Within r2SCAN+rVV10, Pca2_1 ZrO₂ with 12.5 cat.% Al clustered on adjacent cation sites and compensating V_O on 3.12% of O sites (free of stress, Zr₂₈Al₄O₆₂ per cell, coherent 180° polarization switching through the tetragonal (t) phase) (remark: not checked against measurements; the tetragonal structure is distorted; the reversed state isn't stable) is found to have a barrier for reaching the tetragonal structure of 14.9 meV per formula unit.
Within r2SCAN+rVV10, polar orthorhombic (Pca21) ZrO2 with Y on 12.5% of the cation sites and compensating vacancies on 3.12% of the O sites ((001) film at +2% biaxial strain, one quasi-random Zr28Y4O62 cell, uniform polarization reversal through the tetragonal structure) (remark: not checked against measurements; a more distorted form of the stress-free polar phase is lower; the tetragonal structure is distorted; the reversed state isn't stable) is found to have a barrier for reaching the tetragonal structure of 8.6 meV per formula unit.